DFT results

r²SCAN+rVV10 gives the reaction Si-O + H2 → Si-H + H-O of one molecule with one Si-O bond in organosilicate glass (SiCOH) with 25% of the bridging O atoms replaced by CH$_{2}$ (Si$_{32}$C$_{16}$O$_{48}$H$_{32}$ supercell) (mean value for 3 representative bonds) (remark: barely checked against measurements; the glass is a bond-switching model; probably about 0.2 eV too low, to judge by coupled cluster on molecules) an E$_{TS}$ (vs. free gas + empty glass) of 2.80 eV and a transition-state energy above the molecule's lowest state beside the bond of 2.87 eV. transition-state theory on r²SCAN+rVV10 predicts that the reaction Ru(tmm)(CO)3 → C7H5O3Ru* + H* (by C-H scission; Ru(tmm)(CO)3 = tricarbonyl(trimethylenemethane)ruthenium) at a full inhibitor layer of ethanethiol (bound by EtSH → C2H5S* + ½ H2; 6.3 per nm²) on clean Ru(0001) (in-plane cell area 1.57 nm², pressure of the gas 10 Pa) (remark: not checked against measurements; a higher saddle may lie on the way; the inhibitors move aside, over an unknown barrier; with estimated vibrations) has an Arrhenius activation energy referenced to the adsorbed state at 250 °C of 2.87 eV, a lg(A/s⁻¹) for the forward reaction of the adsorbed reactant, T = 250 °C of 12.5, a log10 of the surface reaction rate constant relative to the adsorbed state, k in s⁻¹, T = 250 °C of -15.2, a log10 of the reverse rate constant in s⁻¹ at 250 °C of 5.5 and a base-10 logarithm of the reactive sticking coefficient, 250 °C of -29.7. r²SCAN+rVV10//rev-vdW-DF2 gives Ru(C$_{2}$H$_{4}$)Cl(CO)$_{3}$(a) → RuCl(CO)$_{3}$(a) + C$_{2}$H$_{4}$(a) at the Al-terminated RuAl(100) surface (remark: this method puts whole depositions too far uphill) an energy of reaction with all species adsorbed separately of -0.63 eV. ωB97X-D3(BJ) predicts that gaseous HfF2(NMe2)2⁻ (doublet, anion of: bis(dimethylamido)difluorohafnium) (remark: the ion is at best metastable) has a zero-point energy correction of 4.523 eV.